DFT results

Formula  Space group  Functional  ⟨q_Bader⟩(Ni) [e]  ⟨q_Bader⟩(Pt) [e]  ⟨q_Bader⟩(Sn) [e]
Ni5Pt6Sn  Immm  DFT-r2SCAN  0.40  -0.52  1.09